Relaxed structures from a DFT study of these cases:
- Pt on Si's site with added H near the interface of Si4O5N2 on Si(001)
- Pt on Si's site near the interface of Si4O5N2 on Si(001)

They can include metastable forms and reference structures, such as a clean host or a free molecule. Learned potentials proposed many of the starting structures, and made any amorphous part.

A periodic cell (H6N22O54PtSi153), relaxed in r2SCAN:
236
Lattice="11.5491 0 0 0 11.5491 0 -0.5436 -0.5228 28.8671" pbc="T T T"
O 10.912 7.305 0.171
O 3.297 11.335 0.318
O 0.39 11.361 0.297
Si 10.296 11.426 0.495
Si 2.194 3.561 0.645
Si 9.296 3.851 0.571
O 5.133 6.032 0.586
Si 4.561 7.545 0.65
Si 4.94 11.259 0.62
Si 5.198 3.288 0.825
Si 9.465 7.458 1.007
Si 2.261 7.603 1.009
Si 1.84 11.363 1.117
Si 9.551 1.797 1.806
O 5.541 8.08 1.838
Si 5.46 5.246 2.031
Si 1.781 5.536 2.007
Si 9.542 9.593 1.957
Si 5.477 1.463 2.134
Si 1.827 1.839 2.229
Si 9.366 5.526 2.226
Si 5.522 9.672 2.283
Si 1.807 9.436 2.377
Si 7.573 1.734 3.257
Si 11.339 1.874 3.406
Si 7.374 5.624 3.406
Si 11.392 5.573 3.417
Si 7.604 9.668 3.385
Si 3.634 5.572 3.496
Si 11.325 9.473 3.511
Si 3.686 1.738 3.626
Si 3.676 9.581 3.737
Si 7.477 3.67 4.719
Si 7.481 7.625 4.696
Si 11.345 -0.082 4.78
Si 7.567 -0.049 4.813
Si 11.338 7.512 4.804
Si 3.681 3.703 4.909
Si 11.357 3.723 4.851
Si 3.682 7.525 4.866
Si 3.625 -0.085 5.049
Si 9.387 3.73 6.149
Si 9.388 7.548 6.128
Si 1.648 -0.092 6.248
Si 5.643 -0.1 6.216
Si 9.457 -0.081 6.191
Si 1.723 3.703 6.224
Si 5.63 3.695 6.204
Si 1.716 7.55 6.177
Si 5.624 7.573 6.176
Si 5.633 5.645 7.545
Si 9.392 5.652 7.541
Si 1.686 9.493 7.521
Si 5.599 9.501 7.539
Si 9.42 9.496 7.497
Si 1.698 1.808 7.603
Si 5.61 1.796 7.584
Si 9.424 1.831 7.556
Si 1.721 5.645 7.569
Si 3.628 9.521 8.85
Si 3.66 1.796 8.9
Si 7.514 1.794 8.944
Si 11.329 1.828 8.939
Si 3.678 5.648 8.899
Si 11.331 5.65 8.92
Si 7.517 9.51 8.903
Si 11.331 9.507 8.886
Si 7.506 5.657 8.959
Si 3.633 -0.128 10.241
Si 3.632 7.614 10.223
Si 7.506 -0.138 10.306
Si 11.318 -0.12 10.262
Si -0.187 3.727 10.306
Si 3.669 3.707 10.264
Si 7.5 3.711 10.292
Si 7.501 7.616 10.292
Si 11.343 7.61 10.257
Si 1.709 -0.103 11.598
Si 5.532 -0.124 11.626
Si 5.572 3.72 11.649
Si 9.422 3.666 11.628
Si 1.727 7.596 11.622
Si 9.441 7.624 11.632
Si 5.525 7.691 11.609
Si 9.431 -0.143 11.68
Si 1.766 3.703 11.655
Si 9.468 5.635 12.857
Si 5.51 5.738 12.871
Si 1.737 1.77 13.047
Si 5.545 1.771 13.013
Si 1.759 5.647 12.98
Si 1.871 9.562 12.955
Si 9.43 1.769 13.055
Si 9.433 9.505 13.079
Si 5.457 9.588 13.088
Si 7.499 5.793 14.059
Si -0.215 5.46 14.258
Si -0.189 1.711 14.435
Si 3.662 1.75 14.438
Si 7.466 1.719 14.378
Si 3.687 5.767 14.358
Si -0.093 9.431 14.381
Pt 3.621 9.31 14.534
Si 7.471 9.62 14.521
Si 7.324 3.856 15.281
Si -0.096 7.381 15.544
Si 7.511 7.55 15.625
Si 3.603 3.806 15.738
Si 3.746 -0.252 15.791
Si -0.177 -0.238 15.804
Si -0.269 3.612 15.83
Si 7.614 -0.031 16.053
Si 3.787 7.543 16.096
Si 9.065 3.859 16.746
Si 5.622 4.407 16.804
Si 9.498 7.091 16.785
Si 1.768 0.105 17.025
H 1.851 1.606 17.011
Si 5.802 6.741 17.022
Si 1.689 6.86 16.986
Si 1.697 4.348 17.075
Si 5.584 -0.099 17.323
N 9.299 5.426 17.416
Si 9.682 -0.06 17.476
O 8.307 2.748 17.771
O 5.389 10.069 18.248
O 6.03 3.902 18.35
O 1.325 7.803 18.289
N 5.651 1.302 18.427
N 9.779 7.623 18.431
O 10.242 1.101 18.528
O 9.47 10.219 18.469
Si 6.907 2.559 18.599
O 1.981 3.67 18.552
O 6.321 6.89 18.567
Si 9.717 5.993 18.957
Si 1.851 -0.091 19.372
Si 9.389 8.923 19.437
O 11.151 5.432 19.471
N 3.567 -0.139 19.626
O 3.412 8.635 19.577
Si 4.434 9.903 19.576
Si 1.804 8.345 19.729
Si 4.546 1.287 19.795
N 1.05 1.454 19.947
Si 7.166 7.024 19.937
Si 10.87 1.303 20.031
Si 1.928 3.005 20.033
N 7.805 8.637 20.035
O 7.42 2.275 20.099
N 8.515 5.896 20.148
N 1.191 9.966 20.088
N 3.49 2.493 20.572
O 1.372 7.073 20.729
O 7.561 -0.335 20.814
Si 0.457 5.672 20.837
O 10.371 9.013 20.781
O 5.41 9.668 20.844
O 10.597 -0.021 20.908
O 10.157 2.489 20.887
O 1.332 4.26 20.98
H 6.175 6.806 20.99
Si 7.018 9.715 21.087
Si 7.059 1.155 21.236
Si -0.107 10.185 21.2
N 5.379 1.136 21.348
Si 9.033 5.618 21.754
H 2.915 0.498 22.098
Si 3.89 1.591 22.077
N 10.764 5.838 22.05
O 8.632 4.13 22.243
Si 9.267 2.649 22.26
O 8.014 1.625 22.453
O 8.118 6.672 22.58
O 7.331 9.251 22.622
O 0.523 10.387 22.692
Si 7.242 7.797 23.332
O 5.652 7.412 23.377
O 3.955 2.042 23.645
O 10.202 2.423 23.55
Si 10.97 6.152 23.735
H 1.261 4.714 23.762
O 10.806 7.74 24.074
Si 1.01 10.895 24.18
H 7.084 4.371 24.349
N 0.873 5.46 24.325
O 3.232 8.087 24.339
O 2.522 -0.07 24.375
O 9.659 5.526 24.48
O 0.073 0.561 24.672
Si 4.712 7.508 24.692
Si 3.587 1.04 24.917
Si 10.491 1.672 24.948
N 7.843 7.741 24.935
N 0.881 9.482 25.131
N 7.115 4.947 25.178
Si 8.392 6.078 25.332
Si 10.907 8.754 25.343
O 4.922 0.275 25.423
O 4.603 6.024 25.379
O 9.792 9.917 25.427
Si 2.202 8.504 25.546
O 9.204 0.925 25.591
N 5.382 8.619 25.823
O 10.976 2.807 25.979
Si 1.357 5.555 25.98
Si 7.063 8.83 26.04
N 7.274 10.552 26.023
O 3.033 1.955 26.132
Si 5.736 5.143 26.172
O 1.818 7.083 26.228
Si 8.901 11.019 26.235
O 2.484 4.475 26.404
O 2.965 9.391 26.65
Si 5.937 -0.079 26.656
O 10.879 7.917 26.722
N 5.101 3.67 26.794
Si 3.407 3.287 27.016
N 0.011 5.264 27.022
N 8.872 6.152 26.959
Si 4.456 9.107 27.171
O 6.497 1.298 27.306
Si -0.395 3.625 27.354
O 6.293 6.036 27.422
Si 10.461 6.517 27.435
O 7.455 8.384 27.559
O 9.226 11.021 27.828
Si 6.084 2.754 27.928
N 5.101 10.544 27.882
Si 7.625 6.798 27.955
O 0.73 2.828 28.184
O 4.372 7.894 28.218
O 9.904 3.609 28.346
O 7.44 3.453 28.465
H 1.2 7.335 28.523
N 3.193 2.986 28.73

A periodic cell (H6N22O54PtSi153, charge +1, net moment 1 μB), relaxed in r2SCAN:
236
Lattice="11.5491 0 0 0 11.5491 0 -0.5436 -0.5228 28.8671" pbc="T T T"
O 10.911 7.3 0.171
O 3.301 11.334 0.326
O 0.392 11.358 0.303
Si 10.297 11.424 0.495
Si 2.194 3.559 0.649
Si 9.295 3.849 0.568
O 5.141 6.029 0.592
Si 4.943 11.257 0.621
Si 4.566 7.541 0.653
Si 5.197 3.285 0.823
Si 9.464 7.453 1.004
Si 2.264 7.596 1.008
Si 1.842 11.359 1.119
Si 9.553 1.795 1.808
O 5.54 8.075 1.848
Si 5.464 5.24 2.034
Si 1.784 5.532 2.014
Si 9.544 9.587 1.956
Si 5.481 1.461 2.136
Si 1.829 1.835 2.233
Si 9.369 5.522 2.227
Si 5.524 9.669 2.284
Si 1.81 9.428 2.376
Si 7.577 1.73 3.26
Si 11.341 1.869 3.408
Si 7.38 5.616 3.412
Si 11.394 5.567 3.421
Si 7.608 9.663 3.384
Si 3.638 5.569 3.499
Si 11.328 9.466 3.509
Si 3.69 1.734 3.627
Si 3.678 9.577 3.737
Si 7.484 3.663 4.728
Si 7.486 7.621 4.698
Si 7.571 -0.055 4.813
Si 11.343 7.507 4.805
Si 11.349 11.459 4.779
Si 3.686 3.697 4.911
Si 11.362 3.715 4.856
Si 3.686 7.522 4.867
Si 3.628 -0.09 5.049
Si 9.394 7.544 6.129
Si 1.652 -0.098 6.247
Si 5.647 -0.108 6.215
Si 9.463 -0.091 6.19
Si 1.73 3.696 6.229
Si 5.633 3.688 6.208
Si 9.396 3.72 6.161
Si 1.722 7.545 6.178
Si 5.629 7.568 6.176
Si 5.636 5.641 7.546
Si 9.401 5.65 7.545
Si 1.693 9.488 7.522
Si 5.604 9.495 7.54
Si 9.429 9.49 7.502
Si 1.705 1.797 7.606
Si 5.613 1.784 7.585
Si 9.434 1.811 7.565
Si 1.728 5.641 7.571
Si 3.664 1.783 8.906
Si 7.516 1.783 8.943
Si 11.343 1.811 8.949
Si 3.684 5.643 8.902
Si 11.342 5.646 8.924
Si 3.634 9.513 8.851
Si 7.521 9.504 8.904
Si 11.342 9.502 8.892
Si 7.51 5.65 8.956
Si 3.639 7.612 10.227
Si 3.642 -0.145 10.253
Si 7.516 -0.148 10.309
Si 11.337 -0.138 10.285
Si -0.186 3.717 10.3
Si 3.673 3.698 10.261
Si 7.508 3.702 10.283
Si 7.511 7.61 10.289
Si 11.351 7.609 10.264
Si 1.738 -0.119 11.637
Si 5.539 -0.122 11.638
Si 1.764 3.687 11.641
Si 5.581 3.709 11.634
Si 9.425 3.662 11.622
Si 1.74 7.574 11.634
Si 9.447 7.619 11.632
Si 5.533 7.679 11.61
Si 9.438 -0.139 11.686
Si 9.472 5.629 12.85
Si 5.525 5.721 12.858
Si 5.557 1.775 13.015
Si 1.748 5.619 12.972
Si 1.822 9.522 13.008
Si 1.734 1.772 13.053
Si 9.432 1.776 13.059
Si 9.433 9.505 13.069
Si 5.537 9.576 13.096
Si 7.506 5.795 14.05
Si -0.22 5.45 14.257
Si 3.686 5.717 14.318
Si -0.192 1.714 14.439
Si 7.47 1.73 14.386
Si 3.665 1.779 14.425
Si -0.128 9.428 14.408
Pt 3.662 9.361 14.523
Si 7.509 9.632 14.54
Si 7.324 3.87 15.284
Si -0.119 7.37 15.539
Si 7.524 7.553 15.612
Si 3.602 3.808 15.747
Si -0.185 -0.23 15.81
Si 3.747 -0.196 15.786
Si -0.276 3.614 15.835
Si 3.758 7.485 15.999
Si 7.624 -0.015 16.061
Si 9.058 3.862 16.754
Si 5.617 4.423 16.807
Si 9.49 7.088 16.795
Si 1.758 0.111 17.028
H 1.838 1.612 16.995
Si 5.807 6.773 16.998
Si 1.668 6.872 16.969
Si 1.693 4.347 17.076
Si 5.596 -0.085 17.33
N 9.291 5.428 17.42
Si 9.683 -0.051 17.49
O 8.296 2.75 17.769
O 5.377 10.078 18.232
O 6.027 3.919 18.346
O 1.343 7.826 18.265
N 5.644 1.315 18.425
N 9.777 7.626 18.43
O 10.238 1.112 18.534
O 1.983 3.676 18.548
O 6.307 6.928 18.544
O 9.469 10.22 18.466
Si 6.9 2.571 18.606
Si 9.709 5.996 18.963
Si 1.849 -0.084 19.379
Si 9.386 8.927 19.441
O 11.145 5.434 19.465
N 3.565 -0.131 19.618
O 3.413 8.642 19.567
Si 4.431 9.911 19.572
Si 1.805 8.353 19.721
Si 4.541 1.296 19.802
N 1.048 1.461 19.942
Si 7.153 7.038 19.928
Si 10.867 1.31 20.041
Si 1.926 3.013 20.036
N 7.8 8.647 20.031
O 7.411 2.287 20.102
N 8.499 5.903 20.142
N 1.188 9.971 20.079
N 3.487 2.501 20.572
O 1.365 7.078 20.706
O 7.559 -0.324 20.808
Si 0.448 5.679 20.834
O 10.372 9.015 20.778
O 5.411 9.679 20.833
O 10.598 -0.02 20.907
O 10.153 2.494 20.893
O 1.326 4.268 20.973
H 6.151 6.813 20.968
Si 7.017 9.725 21.089
Si 7.055 1.163 21.242
Si -0.106 10.186 21.203
N 5.374 1.141 21.348
Si 9.021 5.628 21.753
N 10.755 5.849 22.043
H 2.909 0.506 22.094
Si 3.887 1.597 22.084
O 8.623 4.138 22.235
Si 9.262 2.659 22.268
O 8.01 1.632 22.456
O 8.104 6.687 22.566
O 7.326 9.261 22.62
O 0.532 10.382 22.687
Si 7.234 7.806 23.334
O 5.645 7.423 23.374
O 3.954 2.043 23.649
O 10.193 2.438 23.558
Si 10.965 6.156 23.733
H 1.229 4.689 23.771
O 10.806 7.742 24.075
Si 1.01 10.895 24.18
H 7.079 4.369 24.349
N 0.866 5.458 24.32
O 3.228 8.094 24.34
O 2.521 -0.068 24.373
O 9.647 5.53 24.466
O 0.065 0.562 24.652
Si 4.707 7.512 24.692
Si 3.585 1.04 24.923
Si 10.49 1.674 24.949
N 7.839 7.744 24.934
N 0.879 9.486 25.134
N 7.109 4.95 25.176
Si 8.386 6.08 25.33
Si 10.905 8.757 25.346
O 4.92 0.275 25.425
O 4.598 6.028 25.377
O 9.79 9.919 25.427
Si 2.199 8.505 25.548
O 9.206 0.928 25.595
N 5.38 8.62 25.826
O 10.99 2.802 25.98
Si 1.352 5.553 25.975
Si 7.061 8.832 26.042
N 7.273 10.554 26.025
O 3.029 1.954 26.136
Si 5.731 5.146 26.17
O 1.811 7.082 26.222
Si 8.9 11.021 26.237
O 2.478 4.473 26.404
Si 5.936 -0.077 26.657
O 10.876 7.919 26.724
O 2.96 9.386 26.658
N 5.097 3.672 26.795
Si 3.403 3.288 27.016
N 0.007 5.263 27.02
N 8.869 6.152 26.955
Si 4.455 9.107 27.174
O 6.497 1.3 27.307
Si -0.396 3.624 27.353
O 6.289 6.037 27.421
Si 10.458 6.516 27.433
O 7.454 8.384 27.561
O 9.227 11.021 27.831
Si 6.082 2.756 27.925
N 5.1 10.545 27.884
Si 7.622 6.797 27.952
O 0.724 2.829 28.195
O 4.377 7.898 28.228
O 9.897 3.604 28.338
O 7.433 3.456 28.474
H 1.202 7.324 28.522
N 3.191 2.987 28.733

A periodic cell (H6N22O54PtSi153, charge +2), relaxed in r2SCAN:
236
Lattice="11.5491 0 0 0 11.5491 0 -0.5436 -0.5228 28.8671" pbc="T T T"
O 10.908 7.293 0.171
O 3.302 11.33 0.339
O 0.392 11.354 0.313
Si 10.297 11.422 0.493
Si 2.191 3.556 0.647
Si 9.291 3.849 0.565
O 5.147 6.025 0.599
Si 4.946 11.256 0.619
Si 4.57 7.536 0.654
Si 5.193 3.281 0.818
Si 9.46 7.448 1
Si 2.266 7.588 1.008
Si 1.842 11.354 1.124
Si 9.553 1.794 1.811
O 5.539 8.071 1.855
Si 5.465 5.231 2.036
Si 1.786 5.525 2.021
Si 9.541 9.581 1.957
Si 5.484 1.46 2.139
Si 1.83 1.832 2.239
Si 9.369 5.518 2.23
Si 5.525 9.665 2.289
Si 1.81 9.417 2.378
Si 7.581 1.725 3.263
Si 11.341 1.864 3.409
Si 7.383 5.608 3.418
Si 11.393 5.561 3.423
Si 7.61 9.658 3.388
Si 3.64 5.561 3.502
Si 11.326 9.462 3.507
Si 3.692 1.727 3.628
Si 3.676 9.57 3.74
Si 7.491 3.655 4.737
Si 7.49 7.615 4.701
Si 7.575 -0.061 4.817
Si 11.35 7.5 4.807
Si 11.353 11.451 4.781
Si 3.69 3.689 4.915
Si 11.365 3.707 4.863
Si 3.692 7.513 4.87
Si 3.633 11.451 5.051
Si 9.399 7.54 6.131
Si 1.655 -0.105 6.248
Si 9.466 -0.099 6.193
Si 1.735 3.689 6.233
Si 5.636 3.679 6.213
Si 9.405 3.71 6.172
Si 1.727 7.541 6.178
Si 5.633 7.562 6.178
Si 5.651 11.433 6.216
Si 5.64 5.634 7.547
Si 9.411 5.645 7.548
Si 1.702 9.481 7.524
Si 5.611 9.489 7.541
Si 9.439 9.483 7.507
Si 1.712 1.786 7.61
Si 5.616 1.773 7.589
Si 9.446 1.794 7.577
Si 1.736 5.635 7.572
Si 3.668 1.771 8.912
Si 7.519 1.775 8.945
Si 3.689 5.636 8.905
Si 11.352 5.638 8.926
Si 3.642 9.505 8.853
Si 7.527 9.499 8.906
Si 11.355 9.495 8.899
Si 11.359 1.794 8.963
Si 7.515 5.644 8.953
Si 3.646 7.607 10.23
Si -0.187 -0.159 10.311
Si 3.654 -0.161 10.262
Si 7.532 -0.156 10.311
Si -0.183 3.706 10.299
Si 3.676 3.688 10.261
Si 7.514 3.695 10.277
Si -0.19 7.603 10.267
Si 7.523 7.603 10.285
Si 5.551 -0.116 11.642
Si 1.764 3.669 11.634
Si 5.587 3.705 11.626
Si 9.427 3.659 11.619
Si 1.75 7.551 11.64
Si 9.454 7.615 11.633
Si 5.543 7.675 11.608
Si 1.774 -0.146 11.679
Si 9.448 -0.137 11.692
Si 9.476 5.624 12.845
Si 5.535 5.714 12.847
Si 5.566 1.779 13.018
Si 1.74 5.594 12.965
Si 1.737 1.765 13.063
Si 9.436 1.782 13.063
Si 1.806 9.466 13.059
Si 9.438 9.504 13.062
Si 5.595 9.573 13.092
Si 7.511 5.803 14.043
Si -0.224 5.44 14.257
Si 3.682 5.689 14.289
Si -0.192 1.711 14.445
Si 7.471 1.745 14.394
Si 3.671 1.796 14.422
Si -0.146 9.422 14.428
Pt 3.708 9.398 14.519
Si 7.535 9.647 14.549
Si 7.32 3.89 15.285
Si -0.139 7.36 15.538
Si 7.53 7.563 15.598
Si -0.185 -0.228 15.816
Si 3.753 -0.165 15.797
Si -0.284 3.612 15.839
Si 3.598 3.813 15.752
Si 3.717 7.46 15.932
Si 7.632 0.002 16.065
Si 9.049 3.868 16.76
Si 5.604 4.447 16.81
Si 9.478 7.088 16.8
Si 1.756 0.119 17.035
H 1.822 1.621 16.983
Si 5.8 6.814 16.977
Si 1.647 6.881 16.963
Si 1.685 4.347 17.078
Si 5.608 -0.068 17.342
N 9.284 5.431 17.423
Si 9.686 -0.043 17.499
O 8.285 2.757 17.769
O 5.375 10.092 18.229
O 6.023 3.941 18.34
O 1.348 7.845 18.252
N 5.639 1.333 18.427
N 9.77 7.633 18.428
O 10.236 1.124 18.534
O 1.981 3.681 18.546
O 6.3 6.961 18.522
O 9.464 10.227 18.465
Si 6.891 2.589 18.613
Si 9.702 6.003 18.967
Si 1.847 -0.074 19.388
Si 9.381 8.934 19.443
O 11.14 5.441 19.459
N 3.563 -0.121 19.615
O 3.412 8.651 19.557
Si 4.428 9.921 19.573
Si 1.804 8.364 19.716
Si 4.536 1.306 19.809
N 1.045 1.469 19.942
Si 7.142 7.051 19.92
Si 10.864 1.317 20.045
Si 1.923 3.022 20.04
N 7.794 8.657 20.028
O 7.398 2.306 20.108
N 8.485 5.912 20.136
N 1.186 9.98 20.077
N 3.483 2.511 20.575
O 1.36 7.086 20.692
O 7.553 -0.311 20.802
Si 0.442 5.688 20.833
O 10.37 9.019 20.774
O 5.407 9.688 20.832
O 10.595 -0.017 20.903
O 10.147 2.5 20.894
H 6.129 6.819 20.947
O 1.32 4.277 20.968
Si 7.014 9.737 21.091
Si 7.05 1.174 21.246
Si -0.109 10.19 21.204
N 5.368 1.148 21.352
Si 9.012 5.638 21.752
N 10.748 5.86 22.038
H 2.902 0.515 22.093
Si 3.882 1.605 22.091
O 8.618 4.146 22.23
Si 9.258 2.668 22.272
O 8.006 1.641 22.458
O 8.093 6.699 22.556
O 7.323 9.272 22.62
O 0.529 10.385 22.686
Si 7.228 7.816 23.334
O 5.64 7.433 23.372
O 10.191 2.445 23.558
O 3.95 2.047 23.656
Si 10.96 6.16 23.731
H 1.211 4.679 23.774
O 10.803 7.745 24.078
Si 1.007 10.897 24.182
H 7.069 4.375 24.344
N 0.86 5.458 24.317
O 3.224 8.099 24.341
O 2.519 -0.069 24.373
O 9.638 5.533 24.457
O 0.062 0.565 24.649
Si 4.702 7.516 24.691
Si 3.581 1.038 24.926
Si 10.487 1.676 24.948
N 7.835 7.747 24.933
N 0.875 9.488 25.136
N 7.104 4.951 25.174
Si 8.38 6.081 25.326
Si 10.903 8.758 25.349
O 4.917 0.275 25.428
O 4.593 6.03 25.375
O 9.787 9.92 25.43
Si 2.195 8.506 25.549
O 9.202 0.93 25.594
N 5.376 8.621 25.828
O 10.986 2.801 25.982
Si 1.347 5.553 25.972
Si 7.058 8.833 26.044
N 7.272 10.555 26.029
O 3.025 1.95 26.141
Si 5.725 5.148 26.167
O 1.806 7.081 26.221
Si 8.898 11.023 26.235
O 2.472 4.472 26.404
Si 5.935 -0.076 26.657
O 10.873 7.921 26.729
O 2.955 9.382 26.666
N 5.092 3.674 26.796
Si 3.399 3.288 27.012
N 0.004 5.263 27.021
N 8.866 6.151 26.952
Si 4.452 9.105 27.175
O 6.496 1.3 27.308
Si -0.401 3.625 27.352
O 6.283 6.036 27.421
Si 10.454 6.516 27.431
O 7.451 8.383 27.563
O 9.227 11.024 27.832
Si 6.078 2.756 27.921
Si 7.617 6.795 27.947
N 5.098 10.545 27.886
O 0.714 2.829 28.202
O 4.379 7.901 28.236
O 9.89 3.606 28.337
O 7.425 3.456 28.482
H 1.196 7.315 28.525
N 3.186 2.985 28.734

A periodic cell (H6N22O54PtSi153, charge +1, net moment 1 μB), relaxed in r2SCAN:
236
Lattice="11.5491 0 0 0 11.5491 0 -0.5436 -0.5228 28.8671" pbc="T T T"
O 10.912 7.296 0.171
O 0.39 11.349 0.298
O 3.298 11.325 0.32
Si 10.295 11.419 0.49
Si 2.195 3.556 0.649
Si 9.294 3.845 0.567
O 5.141 6.023 0.587
Si 4.564 7.534 0.647
Si 4.941 11.251 0.618
Si 5.197 3.281 0.823
Si 9.463 7.448 1.003
Si 2.263 7.589 1.003
Si 1.84 11.35 1.113
Si 9.55 1.788 1.802
O 5.535 8.067 1.846
Si 5.462 5.236 2.03
Si 1.781 5.527 2.009
Si 9.54 9.582 1.952
Si 5.475 1.453 2.131
Si 1.827 1.826 2.226
Si 9.366 5.516 2.226
Si 5.521 9.661 2.281
Si 1.807 9.421 2.37
Si 7.572 1.718 3.251
Si 11.339 1.858 3.401
Si 7.375 5.608 3.407
Si 11.391 5.559 3.416
Si 7.604 9.653 3.38
Si 3.634 5.56 3.494
Si 11.325 9.455 3.503
Si 3.684 1.723 3.623
Si 3.674 9.566 3.733
Si 7.473 3.649 4.715
Si 7.481 7.611 4.694
Si 7.566 -0.065 4.808
Si 11.357 3.704 4.846
Si 11.339 7.497 4.8
Si 11.345 11.448 4.772
Si 3.677 3.687 4.903
Si 3.68 7.512 4.864
Si 3.623 11.448 5.045
Si 9.386 3.702 6.14
Si 9.389 7.529 6.123
Si 1.646 -0.112 6.243
Si 9.458 -0.105 6.182
Si 1.722 3.684 6.222
Si 5.623 3.674 6.199
Si 1.716 7.532 6.175
Si 5.623 7.555 6.172
Si 5.64 11.429 6.21
Si 5.626 5.624 7.538
Si 9.391 5.624 7.523
Si 1.683 9.474 7.519
Si 5.597 9.482 7.534
Si 9.425 9.476 7.493
Si 1.693 1.786 7.598
Si 5.601 1.773 7.578
Si 9.426 1.8 7.552
Si 1.719 5.627 7.565
Si 3.627 9.498 8.847
Si 3.65 1.769 8.898
Si 7.51 1.772 8.929
Si 11.329 1.793 8.941
Si 3.675 5.625 8.898
Si 7.507 5.624 8.938
Si 11.323 5.618 8.907
Si 7.517 9.489 8.894
Si 11.333 9.484 8.891
Si 3.616 -0.157 10.243
Si 3.62 7.595 10.221
Si 11.33 7.575 10.243
Si 7.512 -0.157 10.294
Si 11.326 -0.151 10.281
Si -0.187 3.696 10.296
Si 3.666 3.681 10.259
Si 7.508 3.685 10.276
Si 7.509 7.584 10.264
Si 1.721 -0.144 11.642
Si 5.525 -0.099 11.613
Si 9.425 3.644 11.617
Si 1.763 3.656 11.646
Si 5.582 3.694 11.626
Si 1.707 7.531 11.614
Si 5.536 7.643 11.584
Si 9.43 7.602 11.625
Si 9.423 -0.145 11.684
Si 9.475 5.613 12.843
Si 5.526 5.701 12.853
Si 1.633 9.463 12.93
Si 5.563 1.772 13.021
Si 1.744 5.591 12.971
Si 5.635 9.573 12.985
Si 1.744 1.742 13.065
Si 9.444 1.765 13.063
Si 9.387 9.495 13.063
Si 7.51 5.777 14.038
Si -0.224 5.434 14.259
Si 3.689 5.675 14.315
Si 3.683 1.717 14.437
Si 7.482 1.729 14.388
Si -0.191 9.422 14.398
Si -0.18 1.698 14.451
Si 7.508 9.665 14.611
Pt 4.967 9.292 15.184
Si 7.341 3.866 15.291
Si -0.143 7.367 15.526
Si 7.515 7.534 15.597
Si 3.608 3.768 15.74
Si 3.845 -0.259 15.804
Si -0.158 -0.246 15.82
Si -0.27 3.605 15.842
Si 3.728 7.429 15.976
Si 7.663 0.035 16.114
Si 9.07 3.865 16.769
Si 5.62 4.41 16.801
Si 9.485 7.091 16.8
Si 1.825 0.038 17.003
H 1.94 1.54 16.951
Si 5.785 6.777 17.003
Si 1.648 6.89 16.961
Si 1.706 4.35 17.067
Si 5.629 -0.034 17.369
N 9.294 5.436 17.424
Si 9.718 -0.035 17.496
O 8.308 2.772 17.801
O 1.349 7.846 18.261
O 5.426 10.121 18.276
O 6.04 3.954 18.351
N 9.771 7.641 18.429
O 10.266 1.133 18.534
N 5.668 1.355 18.469
O 1.999 3.689 18.543
O 6.316 6.951 18.535
O 9.481 10.241 18.476
Si 6.913 2.609 18.643
Si 9.712 6.011 18.967
Si 1.868 -0.075 19.369
Si 9.391 8.945 19.444
O 11.152 5.455 19.461
N 3.581 -0.108 19.633
O 3.429 8.665 19.556
Si 4.449 9.934 19.591
Si 1.82 8.37 19.716
Si 4.553 1.32 19.828
N 1.069 1.472 19.931
Si 7.158 7.057 19.926
Si 10.89 1.323 20.041
Si 1.94 3.028 20.033
N 7.805 8.666 20.036
O 7.417 2.333 20.143
N 8.501 5.917 20.142
N 1.203 9.984 20.08
N 3.497 2.526 20.587
O 1.379 7.091 20.698
O 7.557 -0.302 20.816
Si 0.458 5.695 20.831
O 10.383 9.027 20.776
O 10.616 -0.007 20.906
O 10.173 2.504 20.896
O 5.414 9.688 20.862
O 1.332 4.282 20.965
H 6.151 6.827 20.96
Si 7.023 9.743 21.1
Si -0.092 10.196 21.201
Si 7.062 1.185 21.264
N 5.38 1.163 21.377
Si 9.028 5.639 21.753
N 10.763 5.863 22.039
H 2.908 0.53 22.103
Si 3.888 1.619 22.102
O 8.637 4.147 22.233
Si 9.28 2.669 22.271
O 8.031 1.64 22.473
O 8.108 6.696 22.563
O 7.342 9.273 22.628
O 0.54 10.386 22.688
Si 7.241 7.815 23.336
O 5.652 7.433 23.371
O 10.214 2.449 23.558
O 3.95 2.06 23.668
Si 10.97 6.161 23.732
H 1.222 4.681 23.773
O 10.812 7.746 24.077
Si 1.016 10.897 24.183
H 7.083 4.37 24.345
N 0.87 5.458 24.318
O 3.233 8.094 24.337
O 2.526 -0.066 24.376
O 9.65 5.534 24.46
O 0.071 0.564 24.656
Si 4.712 7.514 24.689
Si 3.586 1.043 24.932
Si 10.496 1.677 24.948
N 7.845 7.745 24.935
N 0.883 9.488 25.135
N 7.114 4.949 25.173
Si 8.39 6.08 25.328
Si 10.91 8.759 25.349
O 4.923 0.277 25.427
O 4.604 6.027 25.37
O 9.794 9.921 25.426
Si 2.203 8.505 25.545
O 9.207 0.93 25.586
N 5.384 8.619 25.825
O 10.989 2.803 25.984
Si 1.354 5.553 25.974
Si 7.065 8.832 26.043
N 7.276 10.554 26.024
O 3.028 1.949 26.149
Si 5.734 5.144 26.166
O 1.813 7.082 26.218
Si 8.903 11.024 26.232
O 2.481 4.473 26.402
Si 5.939 -0.078 26.658
O 10.878 7.92 26.727
O 2.965 9.384 26.656
N 5.098 3.672 26.794
Si 3.404 3.289 27.019
N 0.01 5.263 27.02
N 8.873 6.151 26.953
Si 4.458 9.103 27.173
O 6.499 1.299 27.308
Si -0.394 3.625 27.356
O 6.292 6.036 27.417
Si 10.461 6.516 27.433
O 7.457 8.383 27.561
O 9.228 11.025 27.826
Si 6.083 2.754 27.925
Si 7.624 6.794 27.95
N 5.103 10.541 27.884
O 0.726 2.828 28.194
O 4.378 7.892 28.224
O 9.9 3.607 28.342
O 7.435 3.455 28.47
H 1.199 7.32 28.518
N 3.191 2.988 28.734
